{"compound": "alpha-quartz SiO2", "space_group": "P3221", "system": "Sn on Si's site next to a vacancy of Si, net spin 0 μB at charge -2 and 1 μB at charge -3", "method": "HSE06", "remark": "the same atoms are lower as another defect; a lower electronic state was found; it has rearranged away from the named sites; one charge is never the lowest (negative U); an unsure charge correction; other motions may carry the capture; one vibration describes it poorly; from an extrapolated curve; such barriers missed their lab check, and real ones can be far lower", "activation barrier for capture of a hole at charge -3, Marcus model [eV]": 0.40}
{"compound": "GaAs (gallium arsenide)", "system": "pair made of a vacant As site and S incorporated on the As sublattice (Vac_{As}–S_{As}), spin-polarized, total moment 1 μB at charge state +1 and 0 μB at charge state 0", "method": "r2SCAN", "remark": "one charge is never the lowest (negative U); other motions may carry the capture; one vibration describes it poorly; from an extrapolated curve; such barriers missed their lab check, and real ones can be far lower", "Marcus activation energy for electron capture by the defect in charge state +1 [eV]": 0.15}